Calculated properties

ZnGa2Se4 (P-42m), interstitial Ga by HSE06 => (+/3+) charge transition level above the VBM 1.55 eV, (+/3+) charge transition level below the CBM 0.62 eV
calcium diselenite (CaSe2O5) (Pbca), substitutional N on the O site (N_O), Wyckoff site 8c, atomic coordinates 0.24, 0.13, 0.77 by r²SCAN with HSE06 band edges => (-/0) charge transition level above the VBM 1.79 eV, (-/0) charge transition level below the CBM 3.11 eV